First-principles data

## ordered Cd0.25Hg0.25Zn0.5Te (P-4m2, no. 115)
DFT (PBEsol) results
calculated min. direct gap: 0.433 eV